Calculated properties

Calculations on MgNiC (P6222, #180) with PBE yield a formation energy per atom of 0.3 eV atom⁻¹.